## Nb_Ru substitutional defect in amorphous Ru₈₀P₂₀, average over sites
PBEsol on r2SCAN geometries results
remark: not checked against measurements; a learned potential made the glass
substitution energy (against bulk Nb and bulk Ru): -1.16 eV

## single Zr-for-Si substitution 0.3 Å under the mixed Ni–Si termination of NiSi(111), axes chosen so that b < a < c
BEEF-vdW on rescaled rev-vdW-DF2 geometries results
remark: the same calculation in rev-vdW-DF2 missed its lab check on pure metals
substitution energy (Zr taken from solid Zr, Si returned to solid Si): -0.49 eV
segregation energy (from the like site 4.9 Å deep, negative if this site is favored): -1.02 eV

## single Pt_Ti substitution 0.2 Å below the (100) surface of TiN
r2SCAN+rVV10 on rescaled rev-vdW-DF2 geometries results
remark: the same calculation in rev-vdW-DF2 missed its lab check on pure metals
substitution energy (Pt taken from solid Pt, Ti returned to solid Ti): 5.46 eV
segregation energy (from the like site 4.2 Å deep, negative if this site is favored): -2.21 eV

## Ti-site V in amorphous Ti₄₇N₃₃O₂₀, average over sites
PBEsol on r2SCAN geometries results
remark: not checked against measurements; a learned potential made the glass
substitution energy (against bulk V and bulk Ti): 1.23 eV